First-principles data

Calculations on F<sub>3</sub>La (P6<sub>3</sub>/mmc) with WC yield a theoretical smallest valence-to-conduction band gap at the same k-point of 6.056 eV. In the lab, F3La (P-3c1) shows a band gap of 9.7 eV.
Calculations on HfSe3 (Cmcm) with HSE06+D3(BJ) yield a theoretical bandgap of 0.84 eV. In experiments on HfSe3 (ZrSe3 type, P21/m), the optical gap is 1.02 eV (diffuse reflectance spectroscopy).